Computed values

According to RPBE//r2SCAN+rVV10, the reaction H(surface) + HCl(g) → Cl(surface) + H2(g) on diamond(111), with one H on each top C atom, after replacing 13.7 H per nm² by Cl (0.88 nm² supercell) (remark: r2SCAN+rVV10 missed its lab check on metals; this coverage is unstable against its neighbours, or a lower structure was missed) has a mean reaction energy between zero coverage and this coverage of 2.50 eV and a mean energy of reaction for raising the coverage from 9.1 per nm² to this value of 4.06 eV.
At the r²SCAN level, Ge at the Σ3 (112)[1-10] symmetric tilt grain boundary in fcc Ir (most stable interstitial site, one solute atom per 0.72 nm²) (remark: this method missed its lab check) shows a dopant or impurity segregation energy, bulk Ir substitutional site as zero (negative if trapped) of 1.35 eV.
According to r2SCAN molecular dynamics, one impact of a neutral 50 eV Ar atom on free-standing single-layer hexagonal BN (incident at 75° from the normal, on a line that passes 1.75 Å from N at the top and 1.78 Å from B at the top, slab at 0 K, depths below the host's highest atom, negative above it) (remark: one trajectory, not a mean) has an E_kin of the slab at 108.9 fs of 2.47 eV and an E_kin of the slab at 149.2 fs of 2.35 eV.
According to r2SCAN+rVV10, the ligand transfer F* + HBr → Br* + HF, which hands Br to a top Si atom (originally bonded to 3 O and 1 F) on α-cristobalite SiO2(101) with an F coverage of 4.9 nm⁻² (1.63 nm² supercell) has an atomic charge of the reacting Si atom at the transition state from Bader analysis of 3.27 e, an atomic charge of the reacting F atom at the transition state from Bader analysis of -0.79 e, an atomic charge of the reacting H atom at the transition state from Bader analysis of 0.58 e and an atomic charge of the reacting Br atom at the transition state from Bader analysis of -0.54 e.
According to r2SCAN on HSE06 geometries, Ti incorporated on the Hf sublattice in hafnon (hafnium orthosilicate) (charge +1, spin 1/2, about C1 symmetry, nucleus: Ti with 7 O at 1.93 to 2.23 Å, part of the defect, 2.82 Å from the atom with the most spin) (remark: not checked against measurements) has a nuclear quadrupole coupling constant C_Q of ⁴⁷Ti of 32.1 MHz.
According to HSE06 on r2SCAN geometries, an O atom (bonded to 1 In and 3 Zn at 1.96 to 2.13 Å) in amorphous oxide of In and Zn in the atomic ratio 1:3 (no defects, quench #7) (remark: such values missed their lab check; a learned potential made the glass) has a ¹⁷O C_Q of 3.59 MHz.
At the B2GP-PLYP-D3(BJ)//ωB97X-D3(BJ) level, the gas-phase dissociative ionization e⁻ + Pt(CO)3(NMe3) → Pt(CO)3 + NMe3⁺ + 2 e⁻ (remark: not checked against measurements) shows a thermochemical onset at 0 K of 8.26 eV.
At the LAK on r2SCAN geometries level, an O atom (bonded to 2 Ga and 1 Zn; to 2 Ga and 2 Zn without the defect; 2.37 Å from the defect) at an O vacancy holding one H (charge +1; as H on metal; the missing O was bonded to 1 In, 2 Ga and 1 Zn; nearest metals Ga at 1.8 Å, Zn at 1.8 Å, In at 2.2 Å, Ga at 2.9 Å and In at 3.7 Å) in a-In–Ga–Zn–O with cation ratio In:Ga:Zn = 2:1:1 (remark: such values missed their lab check; a learned potential made the glass) shows a ¹⁷O C_Q of 4.77 MHz.